According to DFT-LDA, Ni6MgAlC2 (P4/mmm) (biaxial ε_∥ = +3%, (001) plane) has a calculated band gap E_g of 0.00 eV.

At the rSCAN level, a two-dimensional (2D) nanosheet of tungsten disulfide (in-plane ε_xx = ε_yy = +2%) shows a strain energy per atom of 13.08 meV/atom and a mean normal membrane stress (tension positive) of 3.550 N/m.

According to PBE+U, Ag2SnMn3O8 (Cmc2_1) has a mean atomic volume of 12.4 Å³/atom.

According to DFT (PBE), Pb3Zn3Sb2WO14 (P321) has a ΔH_f of -1.41 eV/atom.